calcium tin oxide CaSnO₂ [#99] by rVV10 => lowest zone-center optical phonon frequency (negative if imaginary) 155.7 cm⁻¹